- TiN in Fm-3m, cleavage through a sheet of Cr on Ti sites in the (100) plane, 2.79 Cr per nm² or 1 per 4 primitive cells of the plane, neutral cell, cut between atomic planes 2.12 Å apart, with Ti and N outermost on both sides: PBEsol on rescaled r²SCAN geometries (remark: not checked against measurements) change in unrelaxed cleavage energy per Cr atom with respect to the pristine crystal -0.30 eV, ideal cleavage strength (rigid separation, estimated at the opening where the r2SCAN stress peaks) 33.5 GPa, relative shift of the maximum traction from the pure-crystal value, estimated at the opening of maximum traction in r2SCAN -0.2 %